Simulation summary

TiN(111) covered by 2/3 ML O + 1/3 ML OH, both on the N sites that continue the bulk lattice, surface Ti atom (bonded to 3 O, and to 3 F and Mo of the adsorbate; 1.0 Å above the adsorbate-free surface's top heavy atom) beside intact adsorbed MoF6, at a coverage of 1.08/nm² by RPBE ΔSCF on r2SCAN+rVV10 geometries (remark: its lab check passed, but had no case like this; an idealized termination; may be in another magnetic state; a bond of the surface opens) → XPS chemical shift of Ti 2p3/2 from the substrate component 0.28 eV
clean C54-TiSi2(001), surface Ti atom (bonded to 8 Si, and to N of the adsorbate; 0.2 Å above the adsorbate-free surface's top heavy atom; one of 2 alike) beside intact adsorbed SiH2(NEt2)2, at a coverage of 0.64/nm² by RPBE ΔSCF on r2SCAN+rVV10 geometries (remark: its lab check passed, but had no case like this; the thin slab distorts; the surface is metastable, as it has a lower form; partly dissociated, with a bond stretched by over 18%) → XPS chemical shift of Ti 2p3/2 from the substrate component 0.72 eV
hydroxylated (001) surface of anatase TiO2 with 4.7 terminal OH groups per nm², Ti atom (in C9H21O3Ti; bonded to 3 O, and to 2 O of the surface) of the adsorbed product of the step O-H* + Ti(OiPr)4 → O-Ti(OiPr)3* + iPrOH, at a coverage of 0.78/nm² by r2SCAN ΔSCF on r2SCAN+rVV10 geometries (remark: its lab check passed, but had no case like this; the real surface's full reconstruction is left out; the product may have lower forms; less sure for a transition metal in a compound) → XPS chemical shift of Ti 2p3/2 from the substrate component -0.98 eV, initial-state term of ΔEB(Ti 2p3/2) relative to the substrate line -1.46 eV, relaxation contribution to the Ti 2p3/2 chemical shift with respect to the substrate peak 0.48 eV
bare Mo(110) surface, Ti atom (in C6H18N3Ti; bonded to 3 N, and to 2 Mo of the surface) of the adsorbed product of the step Ti(NMe2)4 → Ti(NMe2)3* + NMe2*, at a coverage of 0.89/nm² by r2SCAN ΔSCF on r2SCAN+rVV10 geometries (remark: not checked against measurements; the product may have lower forms; less sure for a transition metal in a compound) → core-level Ti 2p3/2 binding-energy shift (relative to Ti bonded to 4 N in gaseous Ti(NMe2)4, after adding the adsorbate-free surface's work function) -1.53 eV, initial-state part of the Ti 2p3/2 shift (relative to Ti bonded to 4 N in gaseous Ti(NMe2)4, after adding the adsorbate-free surface's work function) 1.43 eV, final-state (screening) part of the Ti 2p3/2 shift (relative to Ti bonded to 4 N in gaseous Ti(NMe2)4, after adding the adsorbate-free surface's work function) -2.96 eV
bare Si(100), with buckled dimers (p(2×2)), Ti atom (in Br3Ti; bonded to 3 Br, and to 4 Si of the surface) of reacted TiBr4 (split into Br3Ti (on Si) and Br (on Si)), coverage 0.85 per nm² by r2SCAN ΔSCF on r2SCAN+rVV10 geometries (remark: not checked against measurements; other products may be lower; less sure, as electrons probably drifted into a level that the hole pulls down; less sure for a transition metal in a compound) → titanium 2p3/2 core-electron binding energy shift (ΔCEBE) from Ti bonded to 4 Br in gaseous TiBr4 -3.44 eV, screening contribution to the Ti 2p3/2 binding energy shift with respect to Ti bound to 4 Br atoms in gaseous TiBr4 -3.04 eV
NH2- and NH-covered beta-phase Si3N4(0001) (6.0 and 6.0 per nm², respectively), Ti atom (bonded to 4 Br, and to N of the surface) of intact adsorbed TiBr4, at a coverage of 0.67/nm² by r2SCAN ΔSCF on r2SCAN+rVV10 geometries (remark: not checked against measurements; less sure, as electrons probably drifted into a level that the hole pulls down; less sure for a transition metal in a compound) → titanium 2p3/2 core-electron binding energy shift (ΔCEBE) from Ti bonded to 4 Br in gaseous TiBr4 -2.87 eV, screening contribution to the Ti 2p3/2 binding energy shift with respect to Ti bound to 4 Br atoms in gaseous TiBr4 -1.67 eV